Simulation summary

Formula; Symmetry; Case; Method; Remark; Surface energy per unit area [J/m2]; observed
ZrIn; P4/mmm, no. 123; (110) surface; r2SCAN+rVV10; -; 1.53; -
InRe4C14O14I3; C2/c, no. 15; (10-1) surface; r2SCAN+rVV10; -; 0.10; -
RhPtBeZn; F-43m, no. 216; (100) surface; r2SCAN; -; 2.25; -
CaCuF4; I4/mcm, no. 140; (100) surface; r2SCAN+U+rVV10; -; 0.78; -
sodium thallide (NaTl); P63/mmc, no. 194; (10-12) surface; r2SCAN+rVV10; -; 0.43; -
Nb6Mo5Os; Immm, no. 71; (120) surface; r2SCAN; -; 3.03; -
Ca2TiRuO6; P21/c, no. 14; (111) surface; r2SCAN; -; 1.33; -
ThWSi2; Pnma, no. 62; (110) surface; LDA; -; 1.89; -
Zr5Sn4; P63/mcm, no. 193; (10-10) surface; r2SCAN; -; 1.42; -
α-titanium; P63/mmc, no. 194; (10-11) surface; r2SCAN+rVV10; -; 2.33; Ti (P63/mmc): mean surface energy = 1.7 J/m²
barium gadolinium tantalum oxide (Ba2GdTaO6); I4/m, no. 87; (110) surface; r2SCAN; -; 1.08; -
Sc2Ir3Al; Cmmm, no. 65; (010) surface; r2SCAN; -; 2.10; -
Cu2CdSnTe3Se; Cm, no. 8; (001) surface; r2SCAN; may be polar; 0.57; -
Mg4Al3Cr4AsS16; P2/m, no. 10; (100) surface; r2SCAN; may be polar; 0.82; -
Zn16GeSi16Sb31; C2, no. 5; (11-1) surface; r2SCAN; -; 0.64; -
BiNi2SbO6; P-1, no. 2; (001) surface; r2SCAN+U+rVV10; -; 1.36; -
MgHfN2; I41/amd, no. 141; (001) surface; r2SCAN; -; 1.40; -
MgCu4In; F-43m, no. 216; (111) surface; PBEsol; -; 1.45; -
ThNi2Si2; I4/mmm, no. 139; (103) surface, nonmagnetic calculation; r2SCAN; -; 1.53; -
CaZnPb; P63/mmc, no. 194; (20-23) surface; r2SCAN; perhaps lowered by a distortion; 0.67; -
antiperovskite Sc3AlC; -; (210) surface; r2SCAN+rVV10; -; 2.18; -
HfZr2O; Pnna, no. 52; (001) surface; r2SCAN+rVV10; -; 2.22; -
Ta2Nb3C4; C2/m, no. 12; (001) surface; r2SCAN; -; 2.48; -
La3Pd4; R-3, no. 148; (3-2-12) surface; r2SCAN+rVV10; -; 1.19; -
Fe3In; Pm-3m, no. 221; (111) surface; r2SCAN; -; 1.43; -
La3Pt2; R-3, no. 148; (0001) surface; r2SCAN; -; 0.84; -
gamma-pentaniobium trisilicide; -; (10-12) surface; r2SCAN; -; 1.98; -
Y2Mo3Si4; P21/c, no. 14; (011) surface; r2SCAN; -; 1.95; -
Ga6Se7; P21/m; (103) surface; r2SCAN+rVV10; -; 0.28; -
gamma-trititanium pentaoxide; C2/c, no. 15; (11-2) surface; r2SCAN+rVV10; perhaps lowered by a distortion; 1.37; -
NbNiGe; Pnma, no. 62; (210) surface, nonmagnetic calculation; r2SCAN; -; 1.97; -
tetragonal Fe2B; I4/mcm; (103) surface; RPBE; -; 2.56; -